Simulation summary

| Crystal | System | Method | Remark | Binding energy to the surface (negative if bound) [eV] |
|---|---|---|---|---|
| acetylacetone (enol) adsorbed on bare diamond(100), with symmetric dimers (2×1) | molecularly adsorbed at 0.99 per nm² | HSE06-D3//r2SCAN+rVV10 | the same calculation in r2SCAN+rVV10 missed its lab check; at best metastable, as a reacted form is lower in r2SCAN+rVV10 | -5.52 |